Crystal & System & Theory & Remark & E(solute at its most stable site on either fracture surface) − E(solute on a substitutional site in bulk Mo) [eV] \\
\hline
Bi at the Σ13 (431)[-111] symmetric tilt grain boundary in bcc Mo & one solute atom per 1.01 nm² & r2SCAN meta-GGA & not checked against measurements & -4.67 \\